DFT results

Hf2Te3Se (Pm, No. 6) by r2SCAN+D3(BJ) → density 7.604 g/cm³, average nearest-neighbor distance 2.769 angstrom, length of lattice vector a 6.772 angstrom, cell length b 3.912 angstrom, cell parameter along the c axis 20.37 angstrom, conventional unit-cell parameter β 96.25 deg
Cu5Sb, (010) slab, about 8 Å thick, with bismuth in place of the outermost antimony by HISS → theoretical bandgap 0.0 eV